First-principles data

free-standing (101) slab of tetragonal (P42/nmc) ZrO$_{2}$ with 6 cation layers, indexed on a 3.6 × 3.6 × 5.2 Å cell, with 2 H2O taken up on each face, doped with 2 Y for Zr and 1 O vacancy per 45 Å² cell, dopants in the second cation layer
functional: one-shot HSE06 on r²SCAN+rVV10 orbitals and geometries
remark: not checked against measurements; includes a lasting rearrangement of the host
E$_{sol}$ (from bixbyite Y$_{2}$O$_{3}$, releasing m-ZrO$_{2}$): -0.319 eV per Y